{"compound": "α-YSF", "space_group": "P4/nmm", "method": "G0W0+BSE", "589 nm reflectivity [%]": 16.93, "index of refraction at 589 nm": 2.398}
{"compound": "In4SbAs3Sn4S4", "space_group": "R3m", "method": "DFT-LDA", "electronic DOS in a window of about ±0.4 eV centered on the Fermi energy [states/eV per atom]": 0.142}
{"compound": "CuFe2Ba3O8", "space_group": "Pmmm", "system": "in the Sr3Fe2CuO8 lattice", "method": "r²SCAN", "net magnetization [μB per atom]": 0.58}
{"compound": "HgMg2Zn2STe4", "space_group": "P1", "method": "SevenNet-0 (machine-learned potential)", "remark": "without LO-TO splitting", "top zone-centre optical mode [cm⁻¹]": 318}
{"compound": "NiCoHf2Si2Ge2", "space_group": "P1", "system": "ordering with P1 symmetry, 38% of pairs unlike", "method": "r²SCAN", "computed band gap [eV]": 0.00}
{"compound": "Ni2Rh7", "space_group": "P-31m", "method": "HSE", "electronic DOS in a window of about ±0.2 eV centered on the Fermi energy [states/eV per atom]": 0.658, "spin polarisation of the electronic states near the Fermi level [%]": 3.89, "largest atomic spin magnetic moment [μB]": 1.367}
{"compound": "Zr5Ge3", "space_group": "P63/mcm", "system": "(0001) in-plane biaxial strain of +2%, no out-of-plane cell relaxation", "method": "r²SCAN", "electronic DOS in a window of about ±0.4 eV centered on the Fermi energy [states/eV per atom]": 0.498, "strain-induced change in total energy [meV per atom]": 16.11, "mean in-plane stress σ_∥ (positive = tensile) [GPa]": 6.292}
{"compound": "In2AsSb2P5", "space_group": "I-4m2", "method": "GGA-PBEsol", "electronic DOS in a window of about ±0.2 eV centered on the Fermi energy [states/eV per atom]": 0.346}